Computed values

We ran ωB97M-V/SMD//B3LYP-D4 on the first transition state in the aqueous cleavage of the Si-O bond of Si(OH)F2-OH by HF with H3O⁺ (3 further explicit waters, etchant at 1 mol/L, its parts already together, associative path; at this point: Si-F forms and H transfer) and found that its Wiberg bond order (WBO) of the silicon–oxygen bond to the leaving group is 0.76, its IAO atomic charge at the Si centre is 2.04 e, its net atomic charge of the leaving O from IAO population analysis is -0.88 e and its Wiberg bond index of the forming Si–F bond is 0.18.

We ran ωB97M-V/SMD//B3LYP-D4 on the first transition state in the aqueous cleavage of the Si-O bond of Si(OH)F2-OSiH3 (a cluster model of SiO2) by OH⁻ (4 further explicit waters, etchant at 1 mol/L, associative path; at this point: Si-O forms and H transfer) and found that its Wiberg bond order (WBO) of the silicon–oxygen bond to the leaving group is 0.66, its IAO atomic charge at the Si centre is 1.93 e, its net atomic charge of the leaving O from IAO population analysis is -1.03 e and its Wiberg bond index of the forming Si–O bond is 0.35.

We ran ωB97M-V/SMD//B3LYP-D4 on the first saddle point for aqueous HF etching of the Si-O bond of Si(CH3)(OH)2-OSiH3, modelling a low-k organosilicate (2 further explicit waters, etchant at 1 mol/L, associative path; at this point: Si-F forms and 2 H transfers) and found that its Wiberg bond order (WBO) of the silicon–oxygen bond to the leaving group is 0.56, its IAO atomic charge at the Si centre is 1.81 e, its net atomic charge of the leaving O from IAO population analysis is -1.05 e and its Wiberg bond index of the forming Si–F bond is 0.36.

We ran ωB97M-V/SMD//B3LYP-D4 on the first intermediate in the aqueous cleavage of the Si-O bond of Si(OSiH3)F2-OSiH3 (a cluster model of SiO2) by HF2⁻ (4 further explicit waters, etchant at 1 mol/L, associative path; at this point: adduct) and found that its Wiberg bond order (WBO) of the silicon–oxygen bond to the leaving group is 0.66, its IAO atomic charge at the Si centre is 1.99 e and its net atomic charge of the leaving O from IAO population analysis is -1.00 e.